ωB97X-D3(BJ) predicts that the gas-phase reaction H2O + cyclo[OSiH2OSiH2] → HOSiH2OSiH2OH (second reactant: a molecular model of a siloxane ring of two Si; surface modeled: silica) has a length of the reacting H–O bond in the first reactant of 0.96 Å, a Mayer bond order of the reacting H-O bond in the first reactant of 1.00, a second reactant's reacting Si–O bond length of 1.68 Å, a Mayer's bond order for the reacting silicon-oxygen bond in the second-listed reactant of 1.06 and a q_Hirshfeld(Si) at the reaction site in reactant 2 of 0.5 e.
ωB97X-D3(BJ) gives the reactant complex of the gas-phase reaction Ru(chd)(CO)2 + Si(OH)(NH2)3 → RuH(OSi(NH2)3)(chd)(CO)2 (singlet; second reactant: a molecular model of a silanol on nitride; surface modeled: silicon nitride; chd: 1,3-cyclohexadiene) a length of the H–O bond that is cleaved in the reaction of 0.97 Å, a MBO(H–O) for the bond broken during the reaction of 0.89, a Ru-H internuclear distance for the bond formed in going from reactants to products of 2.88 Å, a ruthenium-hydrogen bond order from Mayer analysis for the bond that the reaction forms of 0.00, a Ru-O internuclear distance for the bond formed in going from reactants to products of 3.51 Å and a ruthenium-oxygen bond order from Mayer analysis for the bond that the reaction forms of 0.00.